First-principles data

When LiPd4InSi (P4/mmm) is calculated with r²SCAN, the E_f is -0.63 eV/atom.

When cubic SrSnS2 (Fd-3m) is calculated with r²SCAN, the calculated density is 4.24 g/cm^3, the signed distance to the hull of all other phases (positive above) is 102 meV per atom and the cohesive energy per atom is 4.12 eV/atom.

When KCd4P3 (R-3m) is calculated with r²SCAN, the E_f is -0.31 eV/atom.

When CsBeI3 (R3m) is calculated with r²SCAN, the theoretical E_g is 3.69 eV.

When hexagonal BaSrTh2N4 (P-6m2) is calculated with r2SCAN+rVV10, the cell volume per atom is 18.8 Å3/atom.

When NaBa2(BO3)F2 (P-421m) is calculated with DD-r2SCANH with spin-orbit coupling, the theoretical E_g is 7.22 eV.

When tetragonal Tc4CoGe3 (P4/mmm) is calculated with r²SCAN, the calculated density is 10.27 g/cm^3, the cohesive energy per atom is 5.23 eV/atom and the N(E_F) is 0.476 per eV per atom.

We ran HSE06 on half-Heusler HfCoBi (F-43m) and found that its theoretical E_g is 1.24 eV.